First-principles data

Ag2Hg2AsI3 (P-4m2, No. 115) by r2SCAN → atomic volume 35.0 A^3/atom
Rb2MgHgCdTe4 (I222, No. 23) by r2SCAN+rVV10 → atomic volume 35.8 A^3/atom
KPb2MgZnV3O12 (I4_1/a, No. 88) by r2SCAN+U → atomic volume 13.3 A^3/atom
Hg3TaW2S6 (P-62m, No. 189) by r2SCAN+rVV10 → atomic volume 20.1 A^3/atom